According to PBEsol + Landauer transport, the CsCl-type NiAl(110) / C54 TiSi2(001) junction (stack given bottom-up, 8 surface cells matched to 5, strains of up to 1.9%, close-packed rows twisted 24° from one crystal to the next, shortest axis a, longest axis c) (remark: the same calculation in r2SCAN missed its lab check on sharp joins of pure metals; an idealized interface) has a specific resistance (resistance × area) of 2.68 fΩ m², a ⟨R⟩ for electrons incident from the bottom NiAl of 75.9 %, a ⟨R⟩ from the top TiSi$_{2}$ side of 55.2 % and a ballistic Landauer conductance per unit area of 0.2444 ×10¹⁵ S/m².
At the r2SCAN + Landauer transport level, the Σ61 (650)[001] symmetric tilt grain boundary in fcc Rh (remark: this method missed its lab check; a lower structure may exist; may depend on the cell's size; may not be converged) shows a specific resistance (resistance × area) of 0.178 fΩ m², a mean reflection coefficient for electrons of 29.3 % and a ballistic Landauer conductance per unit area of 1.646 ×10¹⁵ S/m².
According to PBEsol + SOC + Landauer transport, the Σ29 (520)[001] symmetric tilt grain boundary in fcc Au (remark: the same calculation in r2SCAN missed its lab check) has a specific resistance (resistance × area) of 0.313 fΩ m², a mean reflection coefficient for electrons of 21.8 % and a ballistic Landauer conductance per unit area of 0.6967 ×10¹⁵ S/m².
At the LAK + Landauer transport level, Si substituting for Co at the asymmetric 61.9° grain boundary (1 -5 5)/(-7 -1 1) (Σ17) in fluorite CoSi2 (antisite coverage 1.98 atoms/nm², most stable arrangement identified) (remark: the same calculation in r2SCAN missed its lab check on pure metals' clean boundaries; a lower structure may exist; may not be converged) shows a specific resistance (resistance × area) of 1.69 fΩ m², a mean electron reflectance with the (1 $\bar{5}$ 5) grain as the incident side of 57.5 %, a mean electron reflectance with the ($\bar{7}$ $\bar{1}$ 1) grain as the incident side of 56.9 % and a ballistic Landauer conductance per unit area of 0.3378 ×10¹⁵ S/m².
At the PBEsol + Landauer transport level, the asymmetric 40.5° grain boundary (5 -14 3)/(-5 -13 6) (Σ23) in fcc Cu (remark: the same calculation in r2SCAN missed its lab check) shows a specific resistance (resistance × area) of 0.196 fΩ m², a mean electron reflectance with the (5 $\bar{1}$4 3) grain as the incident side of 18.4 %, a mean electron reflectance with the ($\bar{5}$ $\bar{1}$3 6) grain as the incident side of 18.1 % and a ballistic Landauer conductance per unit area of 0.9296 ×10¹⁵ S/m².
According to PBEsol + Landauer transport, the CsCl-type IrAl(110) / 4 atomic planes of hcp Ru(0001) / CsCl-type IrAl(110) junction (layers bottom-up, 5:10:5 surface cells, max. strain 3.2%, close-packed directions parallel) (remark: the same calculation in r2SCAN missed its lab check on sharp joins of pure metals; an idealized interface) has a specific resistance (resistance × area) of 7.88 fΩ m², a mean reflection coefficient for electrons of 72.0 % and a ballistic Landauer conductance per unit area of 0.09129 ×10¹⁵ S/m².
According to PBEsol + Landauer transport, the interface between bcc W(110) and C40-type VSi$_{2}$(0001) (bottom layer named first, 10:4 surface-cell coincidence, residual strain ≤ 0.5%, close-packed rows at 4° to those of the preceding crystal) (remark: the same calculation in r2SCAN missed its lab check on sharp joins of pure metals; an idealized interface) has a specific resistance (resistance × area) of 3.13 fΩ m², a mean reflection coefficient for electrons arriving from the bottom W layer of 76.7 %, a ⟨R⟩ from the top VSi$_{2}$ side of 52.7 % and a ballistic Landauer conductance per unit area of 0.2066 ×10¹⁵ S/m².
According to r2SCAN + Landauer transport, the Σ7 (321)[-111] symmetric tilt grain boundary in bcc Ta (remark: this method missed its lab check) has a specific resistance (resistance × area) of 0.696 fΩ m², a mean reflection coefficient for electrons of 54.6 % and a ballistic Landauer conductance per unit area of 0.7837 ×10¹⁵ S/m².